Calculated properties

ScSeI (Pmmn)
functional: r2SCAN+D4
magnetic moment: 0.0 μB per atom

NaH3SSe (C2/m, monoclinic)
functional: HSE06
computed band gap: 4.1 eV

Al3MoB8 (Cmmm, orthorhombic)
functional: r²SCAN
reflectance at 58.4 nm by TDDFT: 42.1 %
reflectance at 30.4 nm by TDDFT: 0.71 %
depth of absorption at 58.4 nm by TDDFT: 9.2 nm
depth of absorption at 30.4 nm by TDDFT: 33.2 nm

FrHBr2 (C2/m)
functional: r²SCAN
magnetic moment: 0.0 μB per atom

zavaritskite (bismuth oxyfluoride)
functional: HSE06
electronic permittivity: 4.31
lowest optical vibration at Γ: -54 cm⁻¹
highest vibration at Γ, with the longitudinal shift: 598 cm⁻¹

Sb4Te2Se (R-3m, rhombohedral), temperature: 300
functional: a constant relaxation time in r2SCAN with spin-orbit coupling
Seebeck coefficient without doping at 300 K: 108 μV/K

TlBa4NaN2 (Amm2, orthorhombic)
functional: r2SCAN+rVV10
magnetic moment: 0.0 μB per atom

TlGe3TeI5 (P21/m, monoclinic)
functional: optB86b-vdW
volume: 35 Å³ per atom

Hf2SrN3 (P-3m1, trigonal)
functional: r2SCAN+rVV10
formation energy: -1.8 eV per atom

VO(AsO4) (P4/n)
functional: GW (G0W0@r2SCAN)
computed band gap: 4.1 eV

ZrNF (R-3m)
functional: r2SCAN+rVV10
density: 5.89 g/cm³
cohesive energy: 6.75 eV/atom

GaGe2P (R3m, rhombohedral)
functional: an optimally tuned hybrid with spin-orbit coupling
computed band gap: 1.1 eV

Sr2UN3Br (P4/nmm)
functional: r²SCAN
computed band gap: 1.1 eV

MoTaKO6 (Pm, monoclinic)
functional: r²SCAN
magnetic moment: 0.0 μB per atom

AlNbB2 (P-6m2, hexagonal)
functional: r²SCAN
density: 5.35 g/cm³
cohesive energy: 6.01 eV/atom
states at Fermi level: 0.14 per eV per atom

TlSbSeS (R3m)
functional: GGA-PBE
magnetic moment: 0.0 μB per atom

NbReSe4 (Pmma)
functional: optB86b-vdW
density: 7.86 g/cm³

PdKCsC2 (P3m1, trigonal)
functional: r²SCAN
volume: 27 Å³ per atom

Sr2PdTiO6 (R-3)
functional: r²SCAN
remark: without LO-TO splitting
highest zone-center phonon: 823 cm⁻¹

orthorhombic cadmium stannate
functional: HSE06
computed band gap: 2.1 eV

InNa2K3O4 (P21/c, monoclinic)
functional: r²SCAN
formation energy: -1.5 eV per atom

cubic WLiO3 (Pm-3m, cubic)
functional: r2SCAN, from the Fermi surface
mean plasma frequency: 5.43 eV

SnLi3 (R-3m, rhombohedral)
functional: r2SCAN, from the optical spectrum
plasma energy of the free electrons: 3.57 eV

Sb2OS2 (P4/nmm)
functional: r²SCAN
hole mass in the heaviest direction: 8.26 mₑ
holes' distance to the next band at their edge: 0.26 eV
electrons' least distance to the next band, among the states near their edge: 0.00 eV
holes' least distance to the next band, among the states near their edge: 0.00 eV
mean hole mass within the layers in r2SCAN: 0.04 mₑ

NaCl3 (R-3m)
functional: r²SCAN
formation energy: -1.0 eV per atom

ordered K0.5Na0.5Bi (P4/mmm, tetragonal)
functional: r2SCAN+rVV10
width of the clear window above the lowest plasmon: 0.22 eV
width of the hyperbolic range of photon energy: 2.37 eV
chroma C*: 1
lightness L*: 88
redness a*: 0.00
yellowness b*: -1

Al4Y3SbSe12 (Pm, monoclinic)
functional: r2SCAN+rVV10
formation energy: -1.3 eV per atom

SnTl3Ba2 (P3m1, trigonal)
functional: r²SCAN
resistivity at 300 K of a square wire 8 nm wide in r2SCAN: 171.9 μΩ cm

HgSi2O4 (R-3m, rhombohedral)
functional: r2SCAN, averaged at 300 K
mean hole mass: 0.97 mₑ

Li5CdO3 (P2/m)
functional: HSE06
magnetic moment: 0.0 μB per atom

lithium thioindate (Pmc21, orthorhombic)
functional: r²SCAN
computed least direct gap: 2.46 eV
expt.: LiInS2 (Pna21): band gap 3.59 eV (298 K)

BiLi2Sb (Fm-3m, cubic)
functional: r²SCAN
formation energy: -0.4 eV per atom